vdW-DF-C09 predicts that RbKH2 (P4/mmm) has a ΔH_f of -0.4 eV/atom. r2SCAN predicts that HfZrPb2O6 (P4/mmm) (remark: doubtful: it includes the strain energy of another functional's geometry) has a ΔH_f of -2.8 eV/atom. WC predicts that Pb2SiC (Cm) (remark: doubtful: it includes the strain energy of another functional's geometry) has a ΔH_f of 0.5 eV/atom. r2SCAN gives Li2SrSi2 (I4/mmm) a ΔH_f of -0.4 eV/atom. PBE+D3 gives MgSiO3 (Imm2) (started as Imm2) a ΔH_f of -2.6 eV/atom. In experiments on MgSiO3 (enstatite, Pbca), the formation enthalpy is -1548.9 kJ/mol (298 K). SCAN gives SnAuMgAg (F-43m) a ΔH_f of -0.2 eV/atom. PBE predicts that Si3GeO8 (C2) has a ΔH_f of -2.5 eV/atom. PBEsol gives RbCsI2 (P4/mmm) a ΔH_f of -1.7 eV/atom. LDA predicts that SbNbTe4 (Imma) (remark: doubtful: it includes the strain energy of another functional's geometry) has a ΔH_f of -0.2 eV/atom. MACE-MPA-0 (machine-learned potential) gives Ga2CaC2 (P2/m) a ΔH_f of 0.5 eV/atom. r2SCAN+rVV10 predicts that BiSnSbS4 (R3m) has a ΔH_f of -0.2 eV/atom. SevenNet-0 (machine-learned potential) gives ScInAl2O6 (P-3m1) a ΔH_f of -2.8 eV/atom.